[PBEsol] MnZn3 intermetallic (space group P4/mmm): density of states within about 0.4 eV of the Fermi energy = 0.417 states/eV per atom, largest local magnetic moment (spin contribution) = 2.571 μ_B; vs expt.: MnZn3 (α): ordered moment 2.5 μB (for Mn, neutron diffraction)
[GFN1-xTB (tight binding)] WMo2VS8 (space group Pmm2), +3% biaxial strain in the (001) plane: density of states within about 0.4 eV of the Fermi energy = 0.475 states/eV per atom, energy relative to the unstrained structure = 10.79 meV/atom, average in-plane normal stress (+ tensile, − compressive) = 3.024 GPa
[revTPSS] VSi5C6 (space group P-4m2): density of states within about 0.4 eV of the Fermi energy = 0.178 states/eV per atom
[r2SCAN+rVV10] PtSeTe (space group P-3m1), ordered, space group P-3m1, 25% unlike pairs: density of states within about 0.4 eV of the Fermi energy = 0.295 states/eV per atom